According to r2SCAN, CaLa2CSn (P2/m, no. 10) has a lattice constant a of 5.053 Å, a lattice constant b of 5.211 Å and a lattice constant c of 5.205 Å. At the HSE06 level, CaYIrZn (C2, no. 5) shows a calculated band gap of 0.00 eV. According to r2SCAN, the Na5GaGe2(100) surface (P2_1/m, no. 11) (11.1 Å thick film) (remark: doubtful: the gap is so narrow that the bands may be crossed or inverted) has a calculated band gap of 0.10 eV. At the HSE12s level, a neutral bromine vacancy in Ag2RhBr6 (P-31m, no. 162) (27-atom simulation cell) shows a density of states within about 0.4 eV of the Fermi level of 0.595 states/eV per atom. At the MACE-MPA-0+D3(BJ) (machine-learned potential) level, Lu4S5O3 (Cm, no. 8) shows a bulk modulus of 79 GPa. According to HSE06, the Li2PtH6(111) surface (Fm-3m, no. 225) (15.3 Å thick film) has an electron affinity of 2.69 eV. According to LDA, gold substituting for copper in LaCu4Ga (F-43m, no. 216) (on 1 of 16 sublattice sites) (remark: doubtful: it includes the strain energy of another functional's geometry) has a substitution energy of -0.47 eV. According to PBEsol, RuIr2NiAl4 (P4mm, no. 99) (remark: without LO-TO splitting) has a highest zone-center phonon frequency of 439 cm⁻¹. According to HSEsol, the LuCoH3(100) surface (Cmcm, no. 63) (3.5 Å thick film) has a largest spin moment on one atom of 1.084 μB. At the r2SCAN level, IrRh8 (I4/mmm, no. 139) shows a lattice constant a of 8.071 Å, a lattice constant c of 3.804 Å, a density of 13.61 g/cm³, a mean distance to the nearest neighbour of 2.677 Å and a shortest distance between two atoms of 2.669 Å. According to PBEsol+DMFT, LaRhCoAs2 (P4/nmm, no. 129) has a largest lasting moment of a d shell in the paramagnet of 0.139 μB and a largest instantaneous moment of a d shell of 1.377 μB. According to r2SCAN, Fe2RuNi2Cu (C2, no. 5) (remark: doubtful) has a formation energy of 0.10 eV per atom. According to r2SCAN, the Ba3Pd7In2(100) surface (C2/m, no. 12) (4.7 Å thick film) has a work function of 2.91 eV. According to PBEsol, Bi substituting for Ir in Ca5Ir3O12 (P-62m) (1 in 6) has a density of states within about 0.4 eV of the Fermi level of 0.483 states/eV per atom. At the r2SCAN level, the AuCu3-type UAl3(111) surface (12.2 Å thick film) (remark: not the ground state; doubtful) shows a density of states within about 0.2 eV of the Fermi level of 0.839 states/eV per atom and a spin polarisation near the Fermi level of 41.50 %. At the HSE06 level, the YScIrNi(110) surface (F-43m, no. 216) (6.9 Å thick film) shows a work function of 3.54 eV.